DFT results

With PBE, we obtain for rhombohedral bismuth ferrite in R3c a heat of formation of -1.24 eV per atom.
Calculations on orthorhombic MnCo3 intermetallic in Pmmm with PBEsol (remark: doubtful) yield a heat of formation of 0.06 eV per atom.
Calculations on Sc3InAl2N6 in Cm with PBE (remark: doubtful: it includes the strain energy of another functional's geometry) yield a heat of formation of -1.23 eV per atom.
Calculations on YNbInC in P63mc with PBE yield a heat of formation of -0.46 eV per atom.
Calculations on W2PtNi in Pmmm with PBE yield a heat of formation of -0.06 eV per atom.
With r²SCAN, we obtain for monoclinic ordered Na0.5Li0.5BiHf2O6 in Pm a heat of formation of -2.96 eV per atom.
Calculations on rhombohedral SiMoN2 in R-3m with PET-OMAD-S (machine-learned potential) yield a heat of formation of -0.48 eV per atom.
Calculations on hexagonal Ni6ErGe4Si2 in P6/mmm with PBE yield a heat of formation of -0.45 eV per atom.
With LDA, we obtain for monoclinic ordered Sn0.25Ge0.25Si0.5O2 in C2 (remark: doubtful: it includes the strain energy of another functional's geometry) a heat of formation of -2.35 eV per atom.
Calculations on monoclinic yttrium gallium indium nitride YGaInN3 in Cm with PET-OMAD-S (machine-learned potential) yield a heat of formation of -0.70 eV per atom.
With r²SCAN, we obtain for cubic ZrTiSrPbO6 in F-43m (remark: doubtful: it includes the strain energy of another functional's geometry) a heat of formation of -3.10 eV per atom.
With PBEsol, we obtain for MgYGaO4 in I4mm a heat of formation of -2.55 eV per atom.